crystal & space group & system & theory & remark & result \\
\hline
tetragonal GaCrWO$_6$ & No. 102 & - & r2SCAN+U and HSE06 & - & max. longitudinal piezo coefficient e 0.25 C m⁻²; longitudinal piezoelectric d constant maximised over direction 0.9 pC/N; highest shear-mode piezoelectric charge coefficient 2.1 pC/N; absolute hydrostatic piezoelectric constant d$_h$ 0.5 pC/N; highest longitudinal piezoelectric coefficient g 4.8 mV m/N; max. thickness-mode k² 0.1 % \\
monoclinic BaP$_2$ & No. 14 & - & r2SCAN+rVV10 & - & centroid of the Ba-projected phonon DOS 80 1/cm; centroid of the P-projected phonon DOS 241 1/cm \\
triclinic La(H$_2$PO$_2$)$_3$ (lanthanum(III) hypophosphite) & No. 2 & electrons in the conduction band & r2SCAN+SOC & The electrons are so heavy that they may hop rather than move in bands, which the calculation assumes & S (300 K, doping 1e+18 cm⁻³) -845 μV/K; S (300 K, doping 1e+19 cm⁻³) -646 μV/K; S (300 K, doping 1e+20 cm⁻³) -448 μV/K; S (300 K, doping 1e+21 cm⁻³) -246 μV/K \\
orthorhombic CaRh$_2$O$_4$ & No. 62 & free holes & r2SCAN+SOC & The undoped crystal's own electrons and holes change the coefficient by 10 μV/K or more up to 10¹⁹ per cm³ at 900 K, and the second set's often at heavier doping and lower temperature too. Those values, of which some even have their sign reversed, hang on the gap, and on giving electrons and holes the same relaxation time. r2SCAN usually makes a gap too narrow. HSE06 gives these bands a gap of 2.76 eV; The holes are so heavy that they may hop rather than move in bands, which the calculation assumes & S (600 K, doping 1e+18 cm⁻³) 833 μV/K; S (600 K, doping 1e+19 cm⁻³) 635 μV/K; S (600 K, doping 1e+20 cm⁻³) 437 μV/K; S (600 K, doping 1e+21 cm⁻³) 240 μV/K \\
monoclinic MnSb$_2$S$_4$ & - & at 300 K & r2SCAN+rVV10 & - & percentage ratio of third-order to harmonic forces under classical thermal sampling 19; four-phonon percentage of the total scattering rate of heat-carrying phonons 7; 100 × κ$_C$/(κ$_P$ + κ$_C$) 14 \\
orthorhombic Na$_3$AlAs$_2$ & No. 72 & - & r²SCAN & - & centroid of the Na-projected phonon DOS 144 1/cm; centroid of the Al-projected phonon DOS 275 1/cm; centroid of the As-projected phonon DOS 137 1/cm \\
dittmarite-type KMgPO$_4$·H$_2$O & - & - & r²SCAN & - & H–O nearest-neighbor distance 0.98 Å; P–O nearest-neighbor distance 1.52 Å; Mg–O nearest-neighbor distance 2.01 Å; K–O nearest-neighbor distance 2.66 Å \\
alpha-ZnP2O6 & C2/c & - & r²SCAN & - & 1D u$_{rms}$(Zn) at 0 K 0.043 Å; 1D u$_{rms}$(P) at 0 K 0.040 Å; 1D u$_{rms}$(O) at 0 K 0.058 Å \\
monoclinic NiV$_2$O$_6$ (nickel(II) metavanadate) & No. 15 & at 300 K & r2SCAN+U & - & lattice thermal conductivity (k$_L$) 3.3 W m-1 K-1; lattice thermal conductivity κ$_{pure}$ of isotopically pure material 3.3 W m-1 K-1; phonon thermal conductivity for a grain size of 100 nm 2.8 W m-1 K-1; lattice thermal diffusivity α$_L$ 1.4 mm²/s; volumetric specific heat at constant volume 2.30 MJ/(m³ K); heat-capacity-weighted anharmonic phonon linewidth as a percentage of frequency 2.9 \\
AlSiP & P3m1 & - & r2SCAN+SOC & - & intrinsic carrier concentration at 600 K 3.8e+14 cm⁻³; intrinsic carrier concentration at 900 K 4.7e+16 cm⁻³ \\
triclinic Sn$_2$B$_2$O$_5$ & No. 1 & electrons in the conduction band & HSE06+SOC & - & S (900 K, doping 1e+18 cm⁻³) -680 μV/K; S (900 K, doping 1e+19 cm⁻³) -482 μV/K; S (900 K, doping 1e+20 cm⁻³) -286 μV/K; S (900 K, doping 1e+21 cm⁻³) -104 μV/K \\
orthorhombic Au$_2$O$_3$ (digold trioxide) & No. 43 & electrons in the conduction band & r2SCAN+SOC & The undoped crystal's own electrons and holes change the coefficient by 10 μV/K or more up to 10¹⁸ per cm³ at 900 K, and the second set's often at heavier doping and lower temperature too. Those values hang on the gap, and on giving electrons and holes the same relaxation time. r2SCAN usually makes a gap too narrow. HSE06 gives these bands a gap of 2.47 eV & S (900 K, doping 1e+18 cm⁻³) -704 μV/K; S (900 K, doping 1e+19 cm⁻³) -540 μV/K; S (900 K, doping 1e+20 cm⁻³) -345 μV/K; S (900 K, doping 1e+21 cm⁻³) -162 μV/K \\